Relaxed structures from a DFT study of these cases:
- H in place of one Si atom in the top plane of the Si-terminated ZrSi2(021) surface; axes c < a < b, H sits at the side of the vacancy
- H in place of one Si atom 0.4 Å below the Si-terminated ZrSi2(021) surface; axes c < a < b, H sits at the side of the vacancy
- H in place of one Si atom 5.3 Å below the Si-terminated ZrSi2(021) surface; axes c < a < b, H sits at the side of the vacancy
- H in place of one Si atom 5.6 Å below the Si-terminated ZrSi2(021) surface; axes c < a < b, H sits at the side of the vacancy

They can include metastable forms, forms that only their symmetry keeps from distorting, and reference structures, such as a clean host or a free molecule. Many lattices were held, and may come from another functional. Learned potentials proposed many of the starting structures, and made any amorphous part.

A slab (1 H, 31 Si and 16 Zr atoms), relaxed in rev-vdW-DF2 with the first 16 atoms held:
48
Lattice="8.4584 0 0 -1.6152 7.2137 0 0 0 25.7" pbc="T T F"
Si 7.926 1.775 5.5
Si 7.119 5.381 5.5
Si 4.59 1.028 5.852
Si 3.782 4.634 5.852
Zr 1.922 0.43 6.544
Zr 1.115 4.037 6.544
Zr 6.049 3.248 6.8
Zr 5.241 6.855 6.8
Si 3.381 2.651 7.493
Si 2.574 6.258 7.493
Si 0.045 1.904 7.844
Si -0.763 5.511 7.844
Si 6.331 1.417 8.789
Si 5.524 5.024 8.789
Si 2.995 0.67 9.141
Si 2.187 4.277 9.141
Zr 0.327 0.073 9.842
Zr -0.479 3.681 9.845
Zr 4.462 2.892 10.138
Zr 3.655 6.501 10.138
Si 1.8 2.298 10.804
Si 0.993 5.906 10.803
Si 6.895 1.547 11.131
Si 6.079 5.148 11.132
Si 4.75 1.067 12.118
Si 3.919 4.665 12.119
Si 1.393 0.314 12.464
Si 0.596 3.923 12.46
Zr 6.389 3.326 13.116
Zr 5.565 6.931 13.105
Zr 2.877 2.523 13.436
Zr 2.061 6.163 13.435
Si 0.204 1.939 14.097
Si -0.607 5.551 14.092
Si 5.362 1.207 14.477
Si 4.553 4.805 14.452
Si 2.383 4.317 15.4
Si 3.32 0.751 15.568
Si 6.594 7.171 15.736
Si 7.445 3.552 15.821
Zr 4.768 3.01 16.418
Zr 3.96 6.526 16.406
Zr 1.28 2.106 16.695
Zr 0.452 5.862 16.682
Si 7.089 1.567 17.287
Si 6.324 5.218 17.26
Si 2.612 4.372 17.73
H 1.665 0.37 17.751

A slab (1 H, 31 Si and 16 Zr atoms), relaxed in rev-vdW-DF2 with the first 16 atoms held:
48
Lattice="8.4584 0 0 -1.6152 7.2137 0 0 0 25.7" pbc="T T F"
Si 7.926 1.775 5.5
Si 7.119 5.381 5.5
Si 4.59 1.028 5.852
Si 3.782 4.634 5.852
Zr 1.922 0.43 6.544
Zr 1.115 4.037 6.544
Zr 6.049 3.248 6.8
Zr 5.241 6.855 6.8
Si 3.381 2.651 7.493
Si 2.574 6.258 7.493
Si 0.045 1.904 7.844
Si -0.763 5.511 7.844
Si 6.331 1.417 8.789
Si 5.524 5.024 8.789
Si 2.995 0.67 9.141
Si 2.187 4.277 9.141
Zr 0.322 0.073 9.847
Zr -0.487 3.678 9.846
Zr 4.457 2.898 10.142
Zr 3.657 6.496 10.139
Si 1.789 2.298 10.803
Si 0.983 5.903 10.8
Si 6.893 1.543 11.134
Si 6.086 5.152 11.138
Si 4.746 1.063 12.115
Si 3.949 4.672 12.135
Si 1.4 0.31 12.442
Si 0.591 3.922 12.44
Zr 6.385 3.32 13.125
Zr 5.58 6.934 13.129
Zr 2.856 2.537 13.418
Zr 2.067 6.145 13.398
Si 0.176 1.937 14.13
Si -0.612 5.541 14.135
Si 5.346 1.195 14.45
Si 4.586 4.815 14.5
Si 3.212 0.709 15.401
Si 2.41 4.339 15.396
Si 7.478 3.598 15.763
Si 6.684 7.143 15.757
Zr 4.755 2.94 16.445
Zr 3.933 6.579 16.453
Zr 1.345 2.205 16.619
Zr 0.509 5.788 16.689
H 6.083 1.362 16.871
Si 6.355 5.212 17.319
Si 3.444 0.781 17.745
Si 2.679 4.371 17.722

A slab (1 H, 31 Si and 16 Zr atoms), relaxed in rev-vdW-DF2 with the first 16 atoms held:
48
Lattice="8.4584 0 0 -1.6152 7.2137 0 0 0 25.7" pbc="T T F"
Si 7.926 1.775 5.5
Si 7.119 5.381 5.5
Si 4.59 1.028 5.852
Si 3.782 4.634 5.852
Zr 1.922 0.43 6.544
Zr 1.115 4.037 6.544
Zr 6.049 3.248 6.8
Zr 5.241 6.855 6.8
Si 3.381 2.651 7.493
Si 2.574 6.258 7.493
Si 0.045 1.904 7.844
Si -0.763 5.511 7.844
Si 6.331 1.417 8.789
Si 5.524 5.024 8.789
Si 2.995 0.67 9.141
Si 2.187 4.277 9.141
Zr 0.321 0.073 9.844
Zr -0.484 3.679 9.845
Zr 4.456 2.891 10.142
Zr 3.655 6.503 10.139
Si 1.796 2.29 10.797
Si 0.988 5.903 10.795
Si 6.903 1.542 11.135
Si 6.087 5.154 11.135
Si 4.774 1.068 12.139
Si 3.941 4.679 12.119
Si 1.391 0.319 12.45
Si 0.583 3.922 12.442
Zr 6.375 3.326 13.106
Zr 5.578 6.94 13.134
Zr 2.872 2.534 13.405
Zr 2.063 6.153 13.405
Si 0.198 1.93 14.085
Si -0.593 5.509 14.09
Si 5.371 1.212 14.525
Si 4.548 4.809 14.467
Si 3.192 0.727 15.407
Si 2.36 4.314 15.375
Si 7.403 3.63 15.775
Si 6.63 7.117 15.788
Zr 4.672 3.034 16.429
Zr 3.883 6.478 16.439
Zr 1.256 2.166 16.591
Zr 0.48 5.795 16.668
H 7.854 1.168 16.782
Si 6.316 5.22 17.331
Si 3.502 0.814 17.747
Si 2.597 4.343 17.71

A slab (1 H, 31 Si and 16 Zr atoms), relaxed in rev-vdW-DF2 with the first 16 atoms held:
48
Lattice="8.4584 0 0 -1.6152 7.2137 0 0 0 25.7" pbc="T T F"
Si 7.926 1.775 5.5
Si 7.119 5.381 5.5
Si 4.59 1.028 5.852
Si 3.782 4.634 5.852
Zr 1.922 0.43 6.544
Zr 1.115 4.037 6.544
Zr 6.049 3.248 6.8
Zr 5.241 6.855 6.8
Si 3.381 2.651 7.493
Si 2.574 6.258 7.493
Si 0.045 1.904 7.844
Si -0.763 5.511 7.844
Si 6.331 1.417 8.789
Si 5.524 5.024 8.789
Si 2.995 0.67 9.141
Si 2.187 4.277 9.141
Zr -0.493 3.675 9.828
Zr 0.32 0.073 9.859
Zr 4.461 2.895 10.117
Zr 3.666 6.502 10.123
Si 1.801 2.315 10.785
Si 1.006 5.892 10.786
Si 6.848 1.548 11.125
Si 6.085 5.137 11.123
H 0.351 0.108 11.917
Si 4.66 1.045 12.113
Si 3.939 4.669 12.105
Si 0.574 3.915 12.435
Zr 6.355 3.317 13.099
Zr 5.564 6.931 13.092
Zr 2.858 2.599 13.417
Zr 2.075 6.086 13.417
Si 0.193 1.947 14.075
Si -0.615 5.531 14.08
Si 5.359 1.201 14.472
Si 4.531 4.807 14.466
Si 3.16 0.71 15.34
Si 2.381 4.322 15.417
Si 7.448 3.559 15.708
Si 6.625 7.173 15.759
Zr 4.703 2.947 16.438
Zr 3.893 6.567 16.431
Zr 1.271 2.181 16.685
Zr 0.468 5.783 16.68
Si 7.113 1.603 17.278
Si 6.323 5.183 17.264
Si 3.423 0.77 17.69
Si 2.625 4.379 17.747

A slab (1 H, 31 Si and 16 Zr atoms), relaxed in rev-vdW-DF2 with the first 16 atoms held:
48
Lattice="8.4584 0 0 -1.6152 7.2137 0 0 0 25.7" pbc="T T F"
Si 7.926 1.775 5.5
Si 7.119 5.381 5.5
Si 4.59 1.028 5.852
Si 3.782 4.634 5.852
Zr 1.922 0.43 6.544
Zr 1.115 4.037 6.544
Zr 6.049 3.248 6.8
Zr 5.241 6.855 6.8
Si 3.381 2.651 7.493
Si 2.574 6.258 7.493
Si 0.045 1.904 7.844
Si -0.763 5.511 7.844
Si 6.331 1.417 8.789
Si 5.524 5.024 8.789
Si 2.995 0.67 9.141
Si 2.187 4.277 9.141
Zr 0.335 0.079 9.801
Zr -0.501 3.68 9.817
Zr 4.464 2.898 10.126
Zr 3.657 6.501 10.12
Si 1.007 5.882 10.739
Si 1.789 2.297 10.784
Si 6.919 1.526 11.149
Si 6.106 5.197 11.142
Si 4.7 1.047 12.112
Si 3.927 4.676 12.107
Si 0.549 3.874 12.424
Zr 6.333 3.328 13.095
H -0.032 6.665 13.085
Zr 5.502 6.924 13.138
Zr 2.819 2.557 13.395
Zr 1.985 6.1 13.39
Si 0.139 1.958 14.06
Si -0.649 5.515 14.104
Si 5.323 1.203 14.473
Si 4.504 4.788 14.469
Si 3.139 0.696 15.358
Si 2.347 4.306 15.384
Si 7.399 3.487 15.769
Si 6.6 7.118 15.766
Zr 4.664 2.933 16.434
Zr 3.861 6.545 16.416
Zr 1.245 2.157 16.659
Zr 0.429 5.75 16.668
Si 7.098 1.543 17.29
Si 6.287 5.144 17.272
Si 3.392 0.746 17.702
Si 2.593 4.362 17.72

A slab (1 H, 31 Si and 16 Zr atoms), relaxed in rev-vdW-DF2 with the first 16 atoms held:
48
Lattice="8.4584 0 0 -1.6152 7.2137 0 0 0 25.7" pbc="T T F"
Si 7.926 1.775 5.5
Si 7.119 5.381 5.5
Si 4.59 1.028 5.852
Si 3.782 4.634 5.852
Zr 1.922 0.43 6.544
Zr 1.115 4.037 6.544
Zr 6.049 3.248 6.8
Zr 5.241 6.855 6.8
Si 3.381 2.651 7.493
Si 2.574 6.258 7.493
Si 0.045 1.904 7.844
Si -0.763 5.511 7.844
Si 6.331 1.417 8.789
Si 5.524 5.024 8.789
Si 2.995 0.67 9.141
Si 2.187 4.277 9.141
Zr 0.307 0.08 9.829
Zr -0.5 3.651 9.842
Zr 3.663 6.5 10.1
Zr 4.454 2.913 10.176
Si 1.798 2.281 10.79
Si 1.002 5.926 10.799
Si 6.71 1.463 11.122
Si 6.096 5.153 11.132
Si 3.932 4.774 12.132
H 4.613 2.26 12.163
Si 1.402 0.33 12.424
Si 0.565 3.899 12.438
Zr 6.333 3.289 13.086
Zr 5.568 6.926 13.105
Zr 2.901 2.556 13.371
Zr 2.022 6.144 13.428
Si -0.628 5.535 14.047
Si 0.195 1.934 14.052
Si 5.235 1.127 14.323
Si 4.578 4.816 14.496
Si 3.19 0.725 15.39
Si 2.391 4.317 15.368
Si 7.405 3.54 15.757
Si 6.596 7.167 15.774
Zr 4.711 2.913 16.417
Zr 3.887 6.573 16.45
Zr 1.268 2.174 16.643
Zr 0.455 5.777 16.621
Si 7.113 1.596 17.267
Si 6.301 5.19 17.264
Si 3.398 0.756 17.735
Si 2.609 4.368 17.705

A slab (1 H, 31 Si and 16 Zr atoms), relaxed in rev-vdW-DF2 with the first 16 atoms held:
48
Lattice="8.4584 0 0 -1.6152 7.2137 0 0 0 25.7" pbc="T T F"
Si 7.926 1.775 5.5
Si 7.119 5.381 5.5
Si 4.59 1.028 5.852
Si 3.782 4.634 5.852
Zr 1.922 0.43 6.544
Zr 1.115 4.037 6.544
Zr 6.049 3.248 6.8
Zr 5.241 6.855 6.8
Si 3.381 2.651 7.493
Si 2.574 6.258 7.493
Si 0.045 1.904 7.844
Si -0.763 5.511 7.844
Si 6.331 1.417 8.789
Si 5.524 5.024 8.789
Si 2.995 0.67 9.141
Si 2.187 4.277 9.141
Zr 0.289 0.091 9.839
Zr -0.486 3.665 9.833
Zr 4.471 2.897 10.101
Zr 3.654 6.48 10.172
Si 1.818 2.282 10.801
Si 0.983 5.924 10.787
Si 6.69 1.54 11.125
Si 6.095 5.153 11.129
Si 3.974 4.576 12.132
H 3.52 7.138 12.161
Si 1.391 0.319 12.428
Si 0.579 3.908 12.437
Zr 6.375 3.331 13.104
Zr 5.521 6.938 13.088
Zr 2.849 2.522 13.427
Zr 2.087 6.144 13.369
Si -0.615 5.555 14.039
Si 0.183 1.934 14.058
Si 5.215 1.213 14.315
Si 4.581 4.813 14.495
Si 3.203 0.707 15.394
Si 2.389 4.331 15.365
Si 7.409 3.555 15.773
Si 6.597 7.167 15.754
Zr 3.894 6.592 16.412
Zr 4.705 2.935 16.451
Zr 1.276 2.179 16.637
Zr 0.453 5.788 16.625
Si 7.12 1.59 17.254
Si 6.299 5.204 17.269
Si 3.403 0.755 17.738
Si 2.609 4.388 17.701
